Calculated properties

At the r2SCAN+rVV10 level, an F atom (bonded to 5 Mg of the surface) of reacted hexafluorobutadiene (split into C4F5 (on Mg and O) and F (on Mg)) on bare MgO(100) (coverage 0.71 per nm²) (remark: other products may be lower) shows a closest F–Mg contact distance to the surface of 2.12 Å, a d_max(F–Mg_surf) of 2.28 Å and a height above the topmost non-hydrogen atom of the adsorbate-free surface of -0.1 Å.